Simulation summary

Q: What does r²SCAN give for the asymmetric 51.7° grain boundary (6 -8 5)/(2 0 -1) (Σ25) in fcc Cu?
A: The excess volume per area is 0.22 Å and the shortest Cu-Cu distance is 2.32 Å.

Q: What does r²SCAN+rVV10 give for tricarbonyl(1,3-cyclohexadiene)ruthenium adsorbed on TiN(111), with a full layer of NH in the places of the next N (molecular adsorption, coverage 1.08 nm⁻²) (remark: an idealized termination)?
A: The deformation energy of the surface is 0.04 eV, the deformation energy of the adsorbate is 0.01 eV, the interaction energy of the deformed adsorbate and surface is -0.69 eV and the nonlocal dispersion term of the adsorption energy is -0.50 eV.